{"formula": "Mg2NbN3", "sg": "C2/c", "xc": "hybrid DFT (HSE06)", "a-axis lattice thermal conductivity at 300 K (BTE, HSE06) [W/mK]": 27.36, "b-axis lattice thermal conductivity at 300 K (HSE06, phonon BTE) [W/mK]": 13.47, "lattice part of the thermal conductivity parallel to c at 300 K (Boltzmann transport theory, HSE06 hybrid DFT) [W/mK]": 26.91, "mean free path above which phonons carry half of the heat at 300 K (Boltzmann transport, HSE06) [nm]": 107.8, "average isotopically pure lattice thermal conductivity at 300 K (BTE, HSE06) [W/mK]": 20.05, "HSE06-BTE ratio of four-phonon to total scattering for heat-conducting modes at T = 300 K [%]": 4.1}
{"formula": "La6WO12", "sg": "R-3", "xc": "hybrid DFT (HSE06)", "a-axis lattice thermal conductivity at 300 K (BTE, HSE06) [W/mK]": 2.82, "b-axis lattice thermal conductivity at 300 K (HSE06, phonon BTE) [W/mK]": 2.82, "lattice part of the thermal conductivity parallel to c at 300 K (Boltzmann transport theory, HSE06 hybrid DFT) [W/mK]": 3.35, "mean free path above which phonons carry half of the heat at 300 K (Boltzmann transport, HSE06) [nm]": 24.1, "average isotopically pure lattice thermal conductivity at 300 K (BTE, HSE06) [W/mK]": 3.00, "HSE06-BTE ratio of four-phonon to total scattering for heat-conducting modes at T = 300 K [%]": 6.8}
{"formula": "LiBeAs", "sg": "P4/nmm", "xc": "hybrid DFT (HSE06)", "a-axis lattice thermal conductivity at 300 K (BTE, HSE06) [W/mK]": 10.56, "b-axis lattice thermal conductivity at 300 K (HSE06, phonon BTE) [W/mK]": 10.56, "lattice part of the thermal conductivity parallel to c at 300 K (Boltzmann transport theory, HSE06 hybrid DFT) [W/mK]": 5.10, "mean free path above which phonons carry half of the heat at 300 K (Boltzmann transport, HSE06) [nm]": 18.5, "average isotopically pure lattice thermal conductivity at 300 K (BTE, HSE06) [W/mK]": 8.77, "HSE06-BTE ratio of four-phonon to total scattering for heat-conducting modes at T = 300 K [%]": 9.8}
{"formula": "Zn2SiO4-III", "sg": "Pnma", "xc": "hybrid DFT (HSE06)", "a-axis lattice thermal conductivity at 300 K (BTE, HSE06) [W/mK]": 11.09, "b-axis lattice thermal conductivity at 300 K (HSE06, phonon BTE) [W/mK]": 15.36, "lattice part of the thermal conductivity parallel to c at 300 K (Boltzmann transport theory, HSE06 hybrid DFT) [W/mK]": 14.53, "mean free path above which phonons carry half of the heat at 300 K (Boltzmann transport, HSE06) [nm]": 150.8, "average isotopically pure lattice thermal conductivity at 300 K (BTE, HSE06) [W/mK]": 14.11, "HSE06-BTE ratio of four-phonon to total scattering for heat-conducting modes at T = 300 K [%]": 9.3}
{"formula": "MgCdZn2S4", "sg": "I-42m", "xc": "hybrid DFT (HSE06)", "a-axis lattice thermal conductivity at 300 K (BTE, HSE06) [W/mK]": 11.97, "b-axis lattice thermal conductivity at 300 K (HSE06, phonon BTE) [W/mK]": 11.97, "lattice part of the thermal conductivity parallel to c at 300 K (Boltzmann transport theory, HSE06 hybrid DFT) [W/mK]": 11.51, "mean free path above which phonons carry half of the heat at 300 K (Boltzmann transport, HSE06) [nm]": 231.5, "average isotopically pure lattice thermal conductivity at 300 K (BTE, HSE06) [W/mK]": 12.23, "HSE06-BTE ratio of four-phonon to total scattering for heat-conducting modes at T = 300 K [%]": 11.6}
{"formula": "double perovskite Sr2NdTaO6", "xc": "hybrid DFT (HSE06)", "a-axis lattice thermal conductivity at 300 K (BTE, HSE06) [W/mK]": 2.30, "b-axis lattice thermal conductivity at 300 K (HSE06, phonon BTE) [W/mK]": 2.19, "lattice part of the thermal conductivity parallel to c at 300 K (Boltzmann transport theory, HSE06 hybrid DFT) [W/mK]": 2.12, "mean free path above which phonons carry half of the heat at 300 K (Boltzmann transport, HSE06) [nm]": 17.0, "average isotopically pure lattice thermal conductivity at 300 K (BTE, HSE06) [W/mK]": 2.27, "HSE06-BTE ratio of four-phonon to total scattering for heat-conducting modes at T = 300 K [%]": 14.7}
{"formula": "Sr5CaO6", "sg": "C2/m", "xc": "hybrid DFT (HSE06)", "a-axis lattice thermal conductivity at 300 K (BTE, HSE06) [W/mK]": 6.29, "b-axis lattice thermal conductivity at 300 K (HSE06, phonon BTE) [W/mK]": 5.27, "lattice part of the thermal conductivity parallel to c at 300 K (Boltzmann transport theory, HSE06 hybrid DFT) [W/mK]": 6.05, "mean free path above which phonons carry half of the heat at 300 K (Boltzmann transport, HSE06) [nm]": 51.4, "average isotopically pure lattice thermal conductivity at 300 K (BTE, HSE06) [W/mK]": 5.77, "HSE06-BTE ratio of four-phonon to total scattering for heat-conducting modes at T = 300 K [%]": 8.9}
{"formula": "chalcopyrite ZnSiAs2", "xc": "hybrid DFT (HSE06)", "a-axis lattice thermal conductivity at 300 K (BTE, HSE06) [W/mK]": 21.18, "b-axis lattice thermal conductivity at 300 K (HSE06, phonon BTE) [W/mK]": 21.18, "lattice part of the thermal conductivity parallel to c at 300 K (Boltzmann transport theory, HSE06 hybrid DFT) [W/mK]": 20.76, "mean free path above which phonons carry half of the heat at 300 K (Boltzmann transport, HSE06) [nm]": 268.2, "average isotopically pure lattice thermal conductivity at 300 K (BTE, HSE06) [W/mK]": 21.84, "Γ_4ph/Γ_total of heat-carrying phonons (HSE06, 300 K) [%]": 9.3, "expt.": "thermal conductivity 14 W/(m K) (298 K)"}